First-principles data

At the r2SCAN level, monoclinic CPb3 in Pm (remark: doubtful: it includes the strain energy of another functional's geometry) shows a formation enthalpy of 0.60 eV/atom.
At the PBE level, trigonal BrCo2N in P3m1 (remark: doubtful) shows a formation enthalpy of 0.20 eV/atom.
According to PBEsol, monoclinic SSe3Zn4 in Cm has a formation enthalpy of -0.69 eV/atom.
At the PBEsol level, HgCd3S2Se2 in Pmm2 shows a formation enthalpy of -0.48 eV/atom.
According to PET-OMat-S (machine-learned potential), orthorhombic NbNiSi8Ti2 in Pmm2 has a formation enthalpy of -0.35 eV/atom.
At the LDA level, cubic IrPtSi in F-43m (remark: doubtful: it includes the strain energy of another functional's geometry) shows a formation enthalpy of -0.63 eV/atom.
According to revTPSS, rhombohedral Al4C5HfZr in R3m (remark: doubtful: it includes the strain energy of another functional's geometry) has a formation enthalpy of -0.52 eV/atom.
According to MACE-MPA-0 (machine-learned potential), rhombohedral BiCuO2 in R-3m has a formation enthalpy of -0.68 eV/atom.
According to PET-OMat-S (machine-learned potential), orthorhombic In3N2Sb in Imm2 has a formation enthalpy of 0.15 eV/atom.
According to PBE+U, YBiMn2O7 in Imma has a formation enthalpy of -2.32 eV/atom.
At the PBE level, HfTaNbN3 in I4mm shows a formation enthalpy of -1.23 eV/atom.
According to BLYP+D3, monoclinic As2Ga6P3Sb in Cm has a formation enthalpy of -0.42 eV/atom.
At the PW91 level, tetragonal CdMg2O4Zn in P4mm shows a formation enthalpy of -1.99 eV/atom.
According to MACE-MPA-0 (machine-learned potential), cubic Fe2HgS4 in Fd-3m has a formation enthalpy of -0.26 eV/atom.
According to PBE, tetragonal Pb5STe4 in I4/mmm has a formation enthalpy of -0.41 eV/atom.
At the LDA level, trigonal AlBNSb in P3m1 (remark: doubtful: it includes the strain energy of another functional's geometry) shows a formation enthalpy of 0.13 eV/atom.
According to PBEsol, rhombohedral CoNiSi4 in R-3m has a formation enthalpy of -0.56 eV/atom.
At the PBEsol level, orthorhombic NbP3Ta2 in Pmc21 (remark: doubtful: it includes the strain energy of another functional's geometry) shows a formation enthalpy of -0.58 eV/atom.
According to optB88-vdW, BaCaSi4 in P2/m (remark: doubtful: it includes the strain energy of another functional's geometry) has a formation enthalpy of -0.38 eV/atom.
According to PBE, monoclinic Ge2SeSn2Te3 in Cm has a formation enthalpy of -0.21 eV/atom.
According to PBE+D3(BJ), tetragonal molybdenum diarsenide in I4/mmm has a formation enthalpy of -0.06 eV/atom.
According to r2SCAN, tetragonal In2Ni3Pd in I4mm (remark: doubtful: it includes the strain energy of another functional's geometry) has a formation enthalpy of -0.12 eV/atom.
According to PBE, monoclinic GeSn in P2/c has a formation enthalpy of 0.16 eV/atom.
According to PBEsol, Hf2Zr2TiO10 in R-3m has a formation enthalpy of -3.35 eV/atom.
According to PET-OMat-S (machine-learned potential), hexagonal CCrNRu in P-6m2 has a formation enthalpy of 0.19 eV/atom.
At the r2SCAN level, tetragonal CaO6PbSn2 in P4/mmm shows a formation enthalpy of -1.94 eV/atom.
At the PBEsol level, orthorhombic HfNbSi4 in Amm2 shows a formation enthalpy of -0.57 eV/atom.
At the PBE+D3 level, monoclinic HgMgTe10 in C2/m (remark: doubtful: it includes the strain energy of another functional's geometry) shows a formation enthalpy of -0.03 eV/atom.
According to PET-MAD-S 1.6 (machine-learned potential), GeSn5N8 in Pm has a formation enthalpy of 0.17 eV/atom.
At the PBE level, orthorhombic HfO5W in Pmm2 shows a formation enthalpy of -2.60 eV/atom.
At the LDA level, hexagonal Cl3K5S in P-62m shows a formation enthalpy of -1.58 eV/atom.
At the PET-OMAD-S (machine-learned potential) level, rhombohedral As5Ga4In in R3m shows a formation enthalpy of -0.27 eV/atom.